DFT results

| compound | symmetry | case | theory | remark | result |
|---|---|---|---|---|---|
| tetragonal (P42/nmc) Hf₀.₅Zr₀.₅O₂ co-doped with La on 12.5% and Si on 6.25% of the cation sites, with compensating vacancies on 3.12% of the O sites | - | stress-free, one quasi-random Hf13Zr13La4Si2O62 cell | LDA | the same calculation in r2SCAN+rVV10 missed its lab check; the tetragonal cell is distorted, and is tetragonal only on average | direction-averaged clamped-strain static permittivity 25.0; lowest principal low-frequency permittivity at constant strain, electronic plus ionic 23.1; intermediate principal low-frequency dielectric constant at constant strain, ionic plus electronic 24.7; largest principal static dielectric constant at fixed strain 27.2 |
| (0001)-oriented beta-Si₃N₄ with surface concentrations of 6.0 NH₂/nm2 and 6.0 NH/nm2 | - | reaction N-H* + SiH2(NEt2)2 → N-SiH(NEt2)2* + H2 (first ligand exchange), 1.50 nm² cell | r²SCAN+rVV10 | charges from the smooth valence density | AIM charge of the reacting N atom in the transition structure -1.90 e; AIM charge of the reacting Si atom in the transition structure 2.97 e |
| surface step WF₆* + SiI₃* → WF₅* + SiFI₃* on the silicon-terminated (112) face of tetragonal WSi₂ | - | - | RPBE//rev-vdW-DF2 | this method puts whole depositions too far uphill | surface reaction energy ΔE, each adsorbate in its own cell 0.44 eV |
| low-density a-InGaZnO₄ (ρ = 4.75 g/cm³) | - | O atom (neighbours Zn at 2.05 Å (which has 4 O), Zn at 2.05 Å (4 O), In at 2.10 Å (5 O), In at 2.21 Å (5 O)), defect-free, quenched sample 4, 1 eV broadening, energy scale calibrated to ZnO's measured peak | LAK with a full core hole on r²SCAN geometries | such values missed their lab check; a learned potential made the glass | O K-edge absorption onset at a cross section of 0.25 Mb 531.62 eV; absorption-weighted mean photon energy ⟨E⟩ at the O K edge from 528 to 548 eV 538.39 eV; E_peak (O K-edge XAS, peak 1 of 4) 534.1 eV; O K-edge absorption peak energy (2nd of 4 peaks) 536.0 eV; oxygen K-edge NEXAFS peak position (3rd peak out of 4) 538.2 eV; location of the 4th of 4 maxima in the O K-edge absorption cross-section 545.6 eV |
| reaction of H₃PO₄ with GeH₂(GeH₃)₂ in water to give P(O)(OH)₂(OGeH₂GeH₃) and GeH₄ | - | undissociated molecules at 1 mol/L in pure water, no explicit solvent | ωB97M-V/SMD//B3LYP-D4 | checked against only a few measurements | Gibbs free energy change for the reaction at 25 °C -7.4 kJ mol⁻¹; ΔE_rxn (electronic) -6.9 kJ mol⁻¹ |
| OH-terminated a-Al₂O₃, 7.2 OH/nm² | - | etch step *Al + *OH + HBr(g) → *Al-Br + H2O(g) (HBr turning OH into H2O), 1.11 nm² cell | r²SCAN+rVV10 | one patch of a glass that a learned potential made; other bonds change too; the saddle covers only a later part of the step; the surface is metastable, as it has a lower form | atomic charge of the reacting Al atom at the transition state from Bader analysis 2.58 e; atomic charge of the reacting O atom at the transition state from Bader analysis -1.37 e; atomic charge of the reacting Br atom at the transition state from Bader analysis -0.78 e; atomic charge of the reacting H atom at the transition state from Bader analysis 0.62 e |
| N_O substitutional defect at the 180° DW on (100) in tetragonal PbTiO₃ | - | with a and b clamped to SrTiO3, charge -1, defect at (0.5, 0, 0.5) of the non-polar parent's cell, one defect per 65 Å² of wall | r²SCAN+rVV10 | - | shortest N bond length at the most stable site at the domain wall 1.94 Å; Bader atomic charge of N in the minimum-energy configuration at the domain wall -1.50 e; shortest bond length of N in the energetically favored domain 1.94 Å; net Bader charge of N in the lower-energy domain -1.50 e |
| isolated neutral Sr–Sb atom pair | - | lowest electronic state found, head-on collision, by centre-of-mass energy | scalar-relativistic PBE0 | not checked against measurements | closest-approach distance at 1000 eV 0.696 Å; closest-approach distance at 3000 eV 0.4888 Å |
| rock-salt MgO | - | nitrogen dopant on an oxygen site (N_{O}), charge +1, 2 unpaired electrons, no free-carrier scattering, 1e20 defects/cm³ | PBEsol (partly with r²SCAN force constants) + T-matrix and Boltzmann transport | the same calculation in r2SCAN missed its lab check on dopants that give free carriers; the defect's scattering is probably a little low; leaves out scattering by the defect's spin or reorientation; sensitive to a small gap between the defect's levels | mean phonon-defect scattering rate τ⁻¹ at a frequency of 2 THz 9.7 ns⁻¹; mean phonon-defect scattering rate τ⁻¹ at a frequency of 3 THz 160 ns⁻¹; mean phonon-defect scattering rate τ⁻¹ at a frequency of 4 THz 130 ns⁻¹; mean phonon-defect scattering rate τ⁻¹ at a frequency of 6 THz 86 ns⁻¹; mean phonon-defect scattering rate τ⁻¹ at a frequency of 8 THz 120 ns⁻¹; mean phonon-defect scattering rate τ⁻¹ at a frequency of 12 THz 140 ns⁻¹ |
| amorphous mixed oxide of indium, gallium and zinc in the atomic proportions 2:1:1 | - | O atom (neighbours Zn at 2.03 Å (which has 4 O), Zn at 2.03 Å (4 O), In at 2.13 Å (6 O), In at 2.25 Å (6 O)), defect-free, quenched sample 4, 1 eV broadening, energy scale calibrated to ZnO's measured peak | LAK with a full core hole on r²SCAN geometries | not checked against measurements; a learned potential made the glass | absolute height of the 1st of 4 peaks in the oxygen K-edge absorption spectrum 0.91 Mb; O K-edge XANES peak height (absolute cross section, 2nd of 4 peaks) 0.92 Mb; O K-edge NEXAFS cross section at the 3rd of 4 maxima 0.93 Mb; peak absorption cross section σ_peak at the oxygen K edge (4th peak out of 4) 0.36 Mb |
| the second transition state in the aqueous cleavage of the Si-N bond of Si(NH2)2F-NHSiH3 (a cluster model of silicon nitride) by OH⁻ | - | 3 further explicit waters, etchant at 1 mol/L, associative path; at this point: H transfer | ωB97M-V/SMD//B3LYP-D4 | - | bond order (Wiberg) of the Si–N linkage to the departing fragment 0.47; IAO charge on the central Si atom 1.79 e; IAO partial charge of the leaving nitrogen atom -1.03 e |
| the gas-phase dissociative ionization e⁻ + AuMe(PH3) → AuMe + PH3⁺ + 2 e⁻ | - | - | r²SCAN-D4//ωB97X-D3(BJ) | not checked against measurements | thermochemical onset at 0 K 11.19 eV |
| isolated neutral Li–Au atom pair | - | lowest electronic state found, positive if the Au end is positive | scalar-relativistic r²SCAN | - | electric dipole moment at an internuclear distance of 1.5 Å -3.99 D; electric dipole moment at an internuclear distance of 1.6 Å -4.10 D; electric dipole moment at an internuclear distance of 1.8 Å -4.52 D |
| Ge(100)-(2×1), with one Cl on each dimer atom | - | etch step (*Ge)2(*GeCl)GeCl + HF(g) → (*Ge)2GeClF + *GeHCl (HF breaking the Ge-Ge dimer bond), 1.28 nm² cell | transition-state theory on rev-vdW-DF2//r²SCAN+rVV10 | r2SCAN+rVV10 missed its lab check on barriers | log₁₀[r(1 Torr, 25 °C)/s⁻¹] for reaction from the gas phase (r per free site) -15.5; log₁₀[r(1 Torr, 250 °C)/s⁻¹] for reaction from the gas phase (r per free site) -7.6; log₁₀[r(1 Torr, 600 °C)/s⁻¹] for reaction from the gas phase (r per free site) -3.2; decadic logarithm of the barrier-crossing rate constant in s⁻¹ from the adsorbed state at 25 °C -8.8; decadic logarithm of the barrier-crossing rate constant in s⁻¹ from the adsorbed state at 250 °C 0.4 |
| Co(acac)3 adsorbed on Si-terminated CoSi2(111) | - | acac: acetylacetonate | rev-vdW-DF2 | - | shortest C-Si distance (adsorbate C, surface Si) 2.01 Å; shortest C-Co distance (adsorbate C, surface Co) 2.09 Å; shortest O-Si distance (adsorbate O, surface Si) 1.76 Å; max. C-C bond length (adsorbate) 1.53 Å; longest Co–O bond in the adsorbed species 1.97 Å; longest C–O bond in the adsorbed species 1.48 Å |
| α-cristobalite SiO2(101) with 4.9 single silanols per nm² | - | etch step (*O)Si(OH)3 + H3PO4(g) → *OH + Si(OH)3(OPO(OH)2)(g) (H3PO4 breaking the last Si-O back bond; once the site has reacted with 2 H2O), 1.63 nm² cell | transition-state theory on HSE06-D3(BJ)//r²SCAN+rVV10 | r2SCAN+rVV10 missed its lab check on barriers | log₁₀[r(1 Torr, 250 °C)/s⁻¹] for reaction from the gas phase (r per free site) -7.1; log₁₀[r(1 Torr, 600 °C)/s⁻¹] for reaction from the gas phase (r per free site) -4.6; decadic logarithm of the barrier-crossing rate constant in s⁻¹ from the adsorbed state at 25 °C -20.9; decadic logarithm of the barrier-crossing rate constant in s⁻¹ from the adsorbed state at 250 °C -6.7; decadic logarithm of the barrier-crossing rate constant in s⁻¹ from the adsorbed state at 600 °C 0.8 |
| gaseous [AlMe2(NH2)]2 | - | - | PBE0-D3(BJ) | - | μ 0.02 D; energy of the highest-lying occupied molecular orbital -7.29 eV; calculated E_LUMO − E_HOMO 6.76 eV; zero-point energy (ZPE) 520.8 kJ mol⁻¹; standard entropy S° at 298 K 483 J/(mol K); harmonic wavenumber of the most intense infrared absorption 817 1/cm |
| Ni-terminated CsCl-type NiAl(100) with a flat, clean surface | - | primitive surface cell | r²SCAN + Boltzmann transport | this method missed its lab check on pure metals | diffusivity of surface scattering, 1 - p (0 if perfectly specular) 0.083; Δρ·d per surface, thick-film limit 0.94 μΩ cm nm; surface diffuseness 1 − p of the unrelaxed structure (0 = fully specular) 0.121; thickness-normalized surface resistivity contribution, Δρ·t per surface, thick film, hypothetical perfectly diffuse surface 11.37 μΩ cm nm |
| clean Ru(0001) | - | reaction [C6H17NSi2]H* + Ru(EtCp)2 → [C6H17NSi2]Ru(EtCp)* + EtCpH (Ru(EtCp)2 = bis(ethylcyclopentadienyl)ruthenium) at a full inhibitor layer of hexamethyldisilazane (bound by SiMe3(NHSiMe3) → Si2C6H18N* + ½ H2; 1.9 per nm²), 1.57 nm² cell, gas at 10 Pa | transition-state theory on optB88-vdW//r²SCAN+rVV10 | not checked against measurements; with estimated vibrations | log10(r_net / s⁻¹) per site at 150 °C, competing reactions neglected -26.3; log10(r_net / s⁻¹) per site at 250 °C, competing reactions neglected -21.1; log10(r_net / s⁻¹) per site at 350 °C, competing reactions neglected -17.5 |
| amorphous form of ZrF₄ | - | reaction Zr* + 4 F* + 2 Al(CH3)3(g) → Zr vacancy + ZrF2(CH3)2(g) + 2 AlF(CH3)2(g) at a top Zr atom (originally bonded to 6 F), 1.39 nm² cell | r²SCAN+rVV10 | this method missed its lab check on which materials etch; one site of one small amorphous model | net reaction energy per atom removed 3.50 eV |
| the gas-phase ion-pair formation e⁻ + MePO3H2 → CH3P(O)OH⁺ + OH⁻ + e⁻ | - | parent molecule: methylphosphonic acid | B2GP-PLYP-D3(BJ)//ωB97X-D3(BJ) | not checked against measurements | thermochemical onset at 0 K 10.81 eV |
| surface reaction CH₃CC* → CH₂CC* + H* on the Ni-terminated δ-Ni₂Si(100) surface (axes b < a < c) | - | - | rev-vdW-DF2 | not checked against measurements | surface reaction energy ΔE, each adsorbate in its own cell 0.46 eV |
| beta-Ga2O3 | C2/m | As on O's site, in its lowest form at each charge | HSE06 | its two charges lie on unlike sites or axes; not checked against measurements | (+/−) CTL above the VBM 3.06 eV; pressure coefficient of ε(+1/-1) − EV 2 meV/GPa; pressure coefficient of the depth of the (+1/-1) charge transition level below the conduction band edge 44 meV/GPa |
| HfZrO₄ | No. 7 | nitrogen-tungsten pair (N_{O}–W_{Hf}), polar orthorhombic phase, Hf and Zr in alternate (001) planes, charge +1, at a 3-fold site of O, C1 symmetry | r2SCAN | - | bond length r(N–W) in the defect centre 1.758 Å; net μ_spin 0 μ_B |